Computed values

crystal; symmetry; experimental value; functional; remark; energy of formation [eV per atom]
BaTa2O6; C2/m; -; MACE-MPA-0 (machine-learned potential); -; -3.1
RhGe2; Fm-3m, no. 225; -; RPA@r2SCAN; -; -0.2
Fe5Co2Ni; P4/mmm, no. 123; -; SOGGA11; doubtful: it includes the strain energy of another functional's geometry; 0.1
CaTa2O6; C2/m; -; HSE06; -; -3.1
TiZr2S5Se; Cm, no. 8; -; rev-vdW-DF2; -; -1.6
KHgCl3; Pm-3m, no. 221; KHgCl3 (phase not stated): formation enthalpy = -671.1 kJ/mol, or -1.391 eV/atom; PET-MAD-S 1.6 (machine-learned potential); -; -1.3
C5H5NTe3; P-1, no. 2; -; LDA; doubtful: it includes the strain energy of another functional's geometry; 0.3
GeSc2S4; Cmme; -; PET-OMAD-S (machine-learned potential); -; -1.4